Calculated properties

- hydroxylated (111) surface of bixbyite-type In2O3 with a bridging OH coverage of 3.4 nm⁻², Ga atom (in C2H6GaO; bonded to O and C, and to 2 O of the surface) of the adsorbed product of the step O-GaEt2* + H2O → O-GaEt(OH)* + C2H6 (earlier: GaEt3 binds at O-H and loses Et as C2H6), adsorbed at an areal density of 0.56/nm²: PBEsol ΔSCF on r2SCAN+rVV10 geometries (remark: not checked against measurements; the product may have lower forms) gallium 2p3/2 core-level binding-energy shift relative to gas-phase TEG Ga bonded to 3 C -1.31 eV